Simulation summary

Rh6Al2B in Fm-3m; OFR2; N(E) within ~0.4 eV of E_F 0.741 states/eV per atom